Calculated properties

Task: estimate the rev-vdW-DF2 result for CH₂CCHC* on Si-terminated HfSi(210) (cell axes b < c < a).
Answer: minimum adsorbate–surface C–Si distance 1.90 Å, minimum adsorbate–surface C–Hf distance 2.14 Å, maximum C–C bond distance in the adsorbate 1.45 Å and adsorbate C–H bond length 1.10 Å

Task: estimate the rev-vdW-DF2 result for C* on Cl-precovered, Si-terminated tetragonal WSi₂(112) (4.8 Cl/nm²) (slab area 1.24 × 10⁻¹⁴ cm² per cell).
Answer: minimum adsorbate–surface C–Si distance 1.82 Å and minimum adsorbate–surface C–W distance 2.03 Å